Crystal	Case	Theory	Remark	Result
aqueous wet-etch step in which HF breaks the Si-Br bond of SiH2(SiH3)-Br (a cluster model for silicon previously etched with a halogen)	3 additional explicit H₂O, etchant at 1 mol L⁻¹, associative reaction path	ωB97M-V/C-PCM//B3LYP-D4	this method missed its lab check; in ωB97M-V/SMD it lies below a neighboring minimum, so is no barrier from that side	G_rel of the 1st TS (Si–F formation with 2-fold H transfer, 25 °C, separated reactants as reference) 33.6 kJ mol⁻¹
cleavage of the Ge–Ge bond in Ge(GeH3)2(OH)-GeH3 (Ge cluster model) by F⁻ in aqueous solution	3 more waters included explicitly, 1 mol dm⁻³ etchant, proceeds directly with no adduct	r²SCAN-D4/SMD//B3LYP-D4	this method missed its lab check; no saddle was found, so a constrained structure stands in for it	G(TS1) − G(separated reactants) for Ge-F formation and Ge-Ge cleavage at 25 °C 113.9 kJ mol⁻¹
aqueous cleavage of the Ge-Ge bond of GeH2(GeH3)-GeH3 (a cluster model of germanium) by HO2⁻ (keeping its O-O bond)	3 more waters included explicitly, 1 mol dm⁻³ etchant, proceeds directly with no adduct	ωB97M-V/SMD//B3LYP-D4	this method missed its lab check; no saddle was found, so a constrained structure stands in for it; a structure keeps a stray imaginary mode	G(TS1) − G(separated reactants) for Ge-O formation and Ge-Ge cleavage at 25 °C 93.3 kJ mol⁻¹
rupture of the Si–O bond of Si(OSiH3)2(OH)-OSiH3 (a molecular model of SiO2) on attack by acetic acid in water	3 additional explicit H₂O, etchant at 1 mol L⁻¹, associative reaction path	ωB97M-V/SMD//B3LYP-D4	this method missed its lab check; in ωB97M-V/SMD it lies below a neighboring minimum, so is no barrier from that side	G_rel of the 1st TS (Si–O formation with 2-fold H transfer, 25 °C, separated reactants as reference) 73.1 kJ mol⁻¹; ΔG(separated reactants → TS2) at 25 °C (H transfer) 72.4 kJ mol⁻¹
splitting of the Ge-H bond of the SiGe model compound GeH(SiH3)(OH)-H by the F⁻ anion in water	3 additional explicit H₂O, etchant at 1 mol L⁻¹, associative reaction path	DLPNO-CCSD(T)/CBS//B3LYP-D4 plus ωB97M-V/SMD solvation	this method missed its lab check; no saddle was found, so a constrained structure stands in for it	ΔG‡(TS1) vs. separated reactants (Ge–F formation, 25 °C) 70.8 kJ mol⁻¹; ΔG‡(TS2) with respect to the separated reactants for Ge–H bond scission at 25 °C 165.1 kJ mol⁻¹
the aqueous cleavage of the Si-Br bond of SiH2(SiH3)-Br (a cluster model of silicon after a halogen's etch) by F⁻	3 further explicit waters, etchant at 1 mol/L, associative path	DLPNO-CCSD(T)/CBS//B3LYP-D4 plus ωB97M-V/SMD solvation	this method missed its lab check; no saddle was found, so a constrained structure stands in for it	ΔG‡(TS1) vs. separated reactants (Si–F formation, 25 °C) 33.8 kJ mol⁻¹; ΔG‡(TS2) with respect to the separated reactants for Si–Br bond scission at 25 °C -9.8 kJ mol⁻¹
the aqueous cleavage of the Si-N bond of SiF3-NH2 (a cluster model of silicon nitride) by F⁻	3 further explicit waters, etchant at 1 mol/L, associative path	LC-ωPBE-D3(BJ)/SMD//B3LYP-D4	this method missed its lab check; no saddle was found, so a constrained structure stands in for it; in ωB97M-V/SMD it lies below a neighboring minimum, so is no barrier from that side	ΔG‡(TS1) vs. separated reactants (Si–F formation, 25 °C) 30.9 kJ mol⁻¹
oxidation of the Ge–H bond in GeF3-H by peracetic acid in aqueous solution	microsolvated by 3 additional H2O, c(etchant) = 1 mol/L, oxidation in multiple steps	PBE0-D3(BJ)/SMD//B3LYP-D4	this method missed its lab check; no saddle was found, so a constrained structure stands in for it; in ωB97M-V/SMD it lies below a neighboring minimum, so is no barrier from that side	relative Gibbs energy of TS1 (Ge-O bond forming and H transfer, 25 °C, separated reactants taken as zero) 33.0 kJ mol⁻¹
the aqueous cleavage of the Si-H bond of SiH(GeH3)F-H (a cluster model of SiGe) by F⁻	3 further explicit waters, etchant at 1 mol/L, associative path	ωB97M-V/SMD//B3LYP-D4	this method missed its lab check; no saddle was found, so a constrained structure stands in for it; in ωB97M-V/SMD it lies below a neighboring minimum, so is no barrier from that side	ΔG‡(TS1) vs. separated reactants (Si–F formation, 25 °C) 30.7 kJ mol⁻¹
the aqueous cleavage of the Si-C bond of Si(OH)3-CH2SiH3 (a cluster model of SiC or SiCO) by F⁻	3 further explicit waters, etchant at 1 mol/L, associative path	DLPNO-CCSD(T)/CBS//B3LYP-D4 plus ωB97M-V/SMD solvation	this method missed its lab check; in ωB97M-V/SMD it lies below a neighboring minimum, so is no barrier from that side	ΔG‡(TS1) vs. separated reactants (Si–F formation, 25 °C) 47.7 kJ mol⁻¹
the aqueous oxidation of the Si-Ge bond of Si(GeH3)2(OH)-GeH3 (a cluster model of SiGe) by H2O2	3 further explicit waters, etchant at 1 mol/L, multistep oxidation	r²SCAN-D4/SMD//B3LYP-D4	this method missed its lab check; in ωB97M-V/SMD it lies below a neighboring minimum, so is no barrier from that side	relative Gibbs energy of TS1 (Si-O bond forming and H transfer, 25 °C, separated reactants taken as zero) 59.6 kJ mol⁻¹
cleavage of the Ge–Ge bond in GeF3-GeH3 (Ge cluster model) by F⁻ in aqueous solution	3 additional explicit H₂O, etchant at 1 mol L⁻¹, associative reaction path	r²SCAN-D4/SMD//B3LYP-D4	this method missed its lab check; no saddle was found, so a constrained structure stands in for it; in ωB97M-V/SMD it lies below a neighboring minimum, so is no barrier from that side	ΔG‡(TS1) vs. separated reactants (Ge–F formation, 25 °C) 30.5 kJ mol⁻¹
aqueous-phase Si–F hydrolysis of SiH3-F by H2O	associative mechanism, in pure water, 3 extra water molecules treated explicitly	DLPNO-CCSD(T)/CBS//B3LYP-D4 plus ωB97M-V/SMD solvation	this method missed its lab check; no saddle was found, so a constrained structure stands in for it; in ωB97M-V/SMD it lies below a neighboring minimum, so is no barrier from that side	ΔG‡(TS1) vs. separated reactants (Si–O formation, 25 °C) 21.1 kJ mol⁻¹
Ga–O bond rupture by aqueous HCl attack on gallium silicate modeled as the [Ga(OH)3–OSi(OH)3]⁻ cluster	route starting with metal binding of the new group, in 1 M pre-associated etchant with 3 extra explicit solvent waters	ωB97M-V/SMD//B3LYP-D4	this method missed its lab check; the vibrations don't confirm a saddle; includes the metal's uptake of water; the metal may hold too few waters; forms with a further bridge, which can be much lower, were left out	ΔG‡(TS1) vs. separated reactants (Ga–Cl formation, 25 °C) -19.1 kJ mol⁻¹
Ge–O bond cleavage in GeH2(SiH3)-OH (a cluster model of SiGe) by HF together with H3O⁺ in aqueous solution	associative reaction path, 1 M etchant as a preformed complex, 3 added explicit waters	ωB97M-V/C-PCM//B3LYP-D4	this method missed its lab check; no saddle was found, so a constrained structure stands in for it	relative Gibbs energy of TS1 (Ge-F bond forming and H transfer, 25 °C, separated reactants taken as zero) 28.6 kJ mol⁻¹; ΔG‡(TS2) with respect to the separated reactants for Ge–O bond scission at 25 °C 14.6 kJ mol⁻¹
aqueous GeH2(SiH3)-SiH3 + OH⁻ reaction (Ge–Si cleavage, SiGe cluster model)	3 more waters included explicitly, 1 mol dm⁻³ etchant, proceeds directly with no adduct	ωB97M-V/SMD//B3LYP-D4	this method missed its lab check; no saddle was found, so a constrained structure stands in for it	G(TS1) − G(separated reactants) at 25 °C (forming Ge–O and breaking Ge–Si with H transfer) 116.9 kJ mol⁻¹
hydrolysis of the Si–O bond in the SiO2 cluster model Si(OSiH3)(OH)2-OSiH3 by H2O in aqueous solution	associative mechanism, in pure water, 3 extra water molecules treated explicitly	ωB97M-V/SMD//B3LYP-D4	this method missed its lab check; in ωB97M-V/SMD it lies below a neighboring minimum, so is no barrier from that side	ΔG‡(TS1) vs. separated reactants (Si–O formation, 25 °C) 49.5 kJ mol⁻¹; ΔG(separated reactants → TS2) at 25 °C with 2 H transfers in TS2 85.8 kJ mol⁻¹; free energy of the H-transfer transition state TS3 relative to the isolated reactants at 25 °C 78.4 kJ mol⁻¹; ΔG(TS4) vs. separated reactants (Si–O cleavage, 25 °C) 76.5 kJ mol⁻¹
cleavage of the Ge–Ge bond in GeH(OH)2-GeH3 (Ge cluster model) by F⁻ in aqueous solution	3 additional explicit H₂O, etchant at 1 mol L⁻¹, associative reaction path	ωB97M-V/C-PCM//B3LYP-D4	this method missed its lab check; in ωB97M-V/SMD it lies below a neighboring minimum, so is no barrier from that side	ΔG‡(TS1) vs. separated reactants (Ge–F formation, 25 °C) 35.3 kJ mol⁻¹
Ge-O bond breaking by HCl(aq) in GeO2 modeled as a Ge(OH)3-OGe(OH)3 cluster	associative reaction path, 1 M etchant as a preformed complex, 3 added explicit waters	PBE0-D3(BJ)/SMD//B3LYP-D4	this method missed its lab check; in ωB97M-V/SMD it lies below a neighboring minimum, so is no barrier from that side	ΔG‡(TS1) vs. separated reactants (Ge–Cl formation, 25 °C) 18.8 kJ mol⁻¹; ΔG(separated reactants → TS2) at 25 °C (H transfer) 12.4 kJ mol⁻¹
aqueous cleavage of the Si-O bond of Si(CH3)-O at a corner of the cage Si4O6, whose other corners bear H (a cluster model of a low-k organosilicate) by HF with H3O⁺	associative reaction path, 1 M etchant as a preformed complex, 3 added explicit waters	PBE0-D3(BJ)/SMD//B3LYP-D4	this method missed its lab check; in ωB97M-V/SMD it lies below a neighboring minimum, so is no barrier from that side	G_rel of the 1st TS (Si–F formation with 2-fold H transfer, 25 °C, separated reactants as reference) 68.5 kJ mol⁻¹
aqueous hydrolysis of Si(OH)3-OH at the Si–O linkage	associative mechanism, in pure water, 3 extra water molecules treated explicitly	LC-ωPBE-D3(BJ)/SMD//B3LYP-D4	this method missed its lab check; in ωB97M-V/SMD it lies below a neighboring minimum, so is no barrier from that side	ΔG‡(TS1) vs. separated reactants (Si–O formation, 25 °C) 61.1 kJ mol⁻¹; ΔG(separated reactants → TS2) at 25 °C with 2 H transfers in TS2 88.3 kJ mol⁻¹; free energy of the third transition state (2 hydrogen transfers) relative to the isolated reactants at 25 °C 88.1 kJ mol⁻¹
the aqueous oxidation of the Si-Si bond of SiH-Si under the dimer of a nine-atom cage cut from Si(100) and capped with H (a cluster model of silicon) by HO2⁻	3 further explicit waters, etchant at 1 mol/L, multistep oxidation	LC-ωPBE-D3(BJ)/SMD//B3LYP-D4	this method missed its lab check; the vibrations don't confirm a saddle	ΔG‡(TS1) vs. separated reactants (Si–O formation, 25 °C) 33.9 kJ mol⁻¹
wet-etch step in which aqueous HF cleaves the Si-H bond of SiGe (modeled as the cluster Si(GeH3)F2-H)	3 additional explicit H₂O, etchant at 1 mol L⁻¹, associative reaction path	r²SCAN-D4/SMD//B3LYP-D4	this method missed its lab check; in ωB97M-V/SMD it lies below a neighboring minimum, so is no barrier from that side	relative Gibbs energy of TS1 (Si-F bond forming and H transfer, 25 °C, separated reactants taken as zero) 23.1 kJ mol⁻¹
the aqueous cleavage of the B-O bond of [B(OH)F2-OSiH3]⁻ (a cluster model of borosilicate glass) by water	3 further explicit waters, in pure water, dissociative path	PBE0-D3(BJ)/SMD//B3LYP-D4	this method missed its lab check; no saddle was found, so a constrained structure stands in for it	Gibbs energy of the first transition state relative to the separated reactants (B-O breaks, 25 °C) 97.8 kJ/mol